DFT results

Calculations on NbSi₄C₄Sn (space group Imm2, #44) with MACE-MPA-0 (machine-learned potential) yield a lowest optical phonon frequency at Γ (imaginary shown as negative) of -77.82 cm-1. With PET-MAD-S 1.6 (machine-learned potential), we obtain for YRh₂Si₂ (space group I4/mmm, #139) a lowest optical phonon frequency at Γ (imaginary shown as negative) of 143.2 cm-1. With PBE, we obtain for ordered LiZn₀.₅Cd₀.₅P (space group P4̄m2, #115) (uniaxial [100] strain of +2%) a lowest optical phonon frequency at Γ (imaginary shown as negative) of 81.94 cm-1. Calculations on LiCaGaAs₂ (space group P3m1, #156) with SevenNet-l3i5+D3(BJ) (machine-learned potential) yield a lowest optical phonon frequency at Γ (imaginary shown as negative) of 71.29 cm-1.